First-principles data

According to CCSD(T)//ωB97X-D3(BJ), gaseous IrBr3 (name: iridium tribromide) (remark: not checked against measurements; a ground state's spin is unsure) has an adiabatic ionization potential of 9.14 eV, an adiabatic EA of 3.44 eV and a VDE of the anion of 3.56 eV.
According to CCSD(T)//ωB97X-D3(BJ), gaseous CrOCl2 (name: dichlorooxochromium) (remark: not checked against measurements; a large triples correction; spin-contaminated) has an adiabatic ionization potential of 10.39 eV.
According to PBE0-D3(BJ)//ωB97X-D3(BJ), gaseous NiCl2(py) (name: dichloro(pyridine)nickel) (remark: not checked against measurements; a ground state's spin is unsure) has an adiabatic ionization potential of 9.31 eV.
According to ωB97M-V//ωB97X-D3(BJ), gaseous MnS2 (name: manganese disulfide) (remark: not checked against measurements; unsure, as CCSD(T) disagrees; spin-contaminated) has an adiabatic ionization energy (rearranged cation) of 7.97 eV.
According to B2GP-PLYP-D3(BJ)//ωB97X-D3(BJ), gaseous GaH2I (name: dihydridoiodogallium) (remark: not checked against measurements) has an adiabatic ionization potential of 9.23 eV and an adiabatic EA of 0.88 eV.
According to r2SCAN-D4//ωB97X-D3(BJ), gaseous TiEtCl (name: chloro(ethyl)titanium) (remark: not checked against measurements) has an adiabatic ionization potential of 6.77 eV and a vertical electron affinity of 0.50 eV.
At the ωB97M-V//ωB97X-D3(BJ) level, gaseous TaH(OiPr)2 (name: hydridodiisopropoxotantalum) (remark: not checked against measurements; a ground state's spin is unsure) shows an adiabatic ionization potential of 5.90 eV.
According to PBE0-D3(BJ)//ωB97X-D3(BJ), gaseous BFBr (name: bromofluoroboron) has an adiabatic ionization potential of 7.80 eV.
At the r2SCAN-D4//ωB97X-D3(BJ) level, gaseous GaMe (name: methylgallium) (remark: not checked against measurements) shows an adiabatic ionization potential of 7.72 eV.
According to ωB97M-V//ωB97X-D3(BJ), gaseous Mo(cod)(CO)3 (name: tricarbonyl(1,5-cyclooctadiene)molybdenum) (remark: not checked against measurements; far from the other functionals) has an adiabatic ionization potential of 6.59 eV.
According to r2SCAN-D4//ωB97X-D3(BJ), gaseous Mo(C2H4)(CO)2 (name: dicarbonyl(ethylene)molybdenum) (remark: not checked against measurements; a ground state's spin is unsure) has an adiabatic ionization potential of 7.30 eV.
At the ωB97M-V//ωB97X-D3(BJ) level, gaseous C3H3N2 (SMILES C1=C[N]N=C1) (remark: not checked against measurements) shows an adiabatic ionization potential of 9.49 eV.
According to CCSD(T)//ωB97X-D3(BJ), gaseous SiHBrI2 (name: bromodiiodosilane) (remark: not checked against measurements) has an adiabatic ionization energy (rearranged cation) of 9.36 eV, a vertical electron affinity of 0.06 eV, an adiabatic EA of 1.33 eV and a VDE of the anion of 2.52 eV.
At the ωB97M-V//ωB97X-D3(BJ) level, gaseous SiF2(OPh) (name: difluoro(phenoxo)silicon) (remark: not checked against measurements) shows an adiabatic ionization potential of 7.75 eV.
According to ωB97M-V//ωB97X-D3(BJ), gaseous SiCl(thf) (name: chloro(tetrahydrofuran)silicon) (remark: not checked against measurements) has an adiabatic ionization potential of 5.45 eV.
According to CCSD(T)//ωB97X-D3(BJ), gaseous CHFBrI (name: bromofluoroiodomethane) (remark: not checked against measurements) has an adiabatic ionization energy (rearranged cation) of 9.73 eV, a vertical electron affinity of 0.05 eV, an adiabatic electron affinity (AEA) with the anion as a loose complex of fragments of 1.30 eV and a vertical electron detachment energy of the weakly bound anionic fragment complex of 3.40 eV.
According to r2SCAN-D4//ωB97X-D3(BJ), gaseous nPrSH (name: 1-propanethiol) has an adiabatic ionization potential of 8.89 eV.
According to r2SCAN-D4//ωB97X-D3(BJ), gaseous RuBr3 (name: ruthenium tribromide) (remark: not checked against measurements; a ground state's spin is unsure) has an adiabatic ionization potential of 8.86 eV.
According to B2GP-PLYP-D3(BJ)//ωB97X-D3(BJ), gaseous PCl5 (name: phosphorus pentachloride) (remark: not checked against measurements) has an adiabatic ionization potential (cation consists of loosely bound fragments) of 9.00 eV, a vertical electron affinity of 1.50 eV, an adiabatic EA of 2.84 eV and a VDE of the anion of 3.82 eV.
According to ωB97M-V//ωB97X-D3(BJ), gaseous AsH(OtBu) (name: (tert-butoxo)hydridoarsenic) (remark: not checked against measurements) has an adiabatic ionization potential of 7.51 eV.
At the B2GP-PLYP-D3(BJ)//ωB97X-D3(BJ) level, gaseous Mo(iPrCp)2 (name: bis(isopropylcyclopentadienyl)molybdenum) (remark: this method's mean absolute error is over its lab check's limit) shows an adiabatic ionization potential of 5.67 eV.
According to B2GP-PLYP-D3(BJ)//ωB97X-D3(BJ), gaseous Re(O)Me (name: methyloxorhenium) (remark: not checked against measurements; a ground state's spin is unsure) has an adiabatic ionization potential of 8.48 eV, an adiabatic EA of 0.94 eV and a VDE of the anion of 1.14 eV.
According to PBE0-D3(BJ)//ωB97X-D3(BJ), gaseous NiFCl (name: chlorofluoronickel) (remark: not checked against measurements; a ground state's spin is unsure) has an adiabatic ionization potential of 11.47 eV.
At the ωB97M-V//ωB97X-D3(BJ) level, gaseous CH3NCH2CH2CH3 (remark: not checked against measurements) shows an adiabatic ionization energy (rearranged cation) of 5.09 eV.
According to PBE0-D3(BJ)//ωB97X-D3(BJ), gaseous GaH2(NHMe) (name: dihydrido(methylamido)gallium) (remark: not checked against measurements) has an adiabatic ionization potential of 8.28 eV.
At the CCSD(T)//ωB97X-D3(BJ) level, gaseous NiBr2 (name: nickel dibromide) (remark: not checked against measurements; a ground state's spin is unsure) shows an adiabatic ionization energy (rearranged cation) of 10.74 eV.
At the CCSD(T)//ωB97X-D3(BJ) level, gaseous RhOF2 (name: difluorooxorhodium) (remark: not checked against measurements; a ground state's spin is unsure) shows an adiabatic ionization potential of 11.18 eV.
At the PBE0-D3(BJ)//ωB97X-D3(BJ) level, gaseous SiN (name: silicon mononitride) shows an adiabatic ionization potential of 9.93 eV.
According to ωB97M-V//ωB97X-D3(BJ), gaseous La(CF3) (name: (trifluoromethyl)lanthanum) (remark: not checked against measurements; spin-contaminated) has an adiabatic ionization energy (rearranged cation) of 3.70 eV.
At the r2SCAN-D4//ωB97X-D3(BJ) level, gaseous α-terpinene (name: 1-isopropyl-4-methyl-1,3-cyclohexadiene) shows an adiabatic ionization potential of 7.02 eV.
According to PBE0-D3(BJ)//ωB97X-D3(BJ), gaseous Te(NH2)(NEtMe) (name: amido(ethylmethylamido)tellurium) (remark: not checked against measurements; the ion is at best metastable) has an adiabatic ionization potential of 6.95 eV.
According to ωB97M-V//ωB97X-D3(BJ), gaseous BH(NMe2)2 (name: bis(dimethylamino)borane) (remark: not checked against measurements) has an adiabatic ionization potential of 7.71 eV.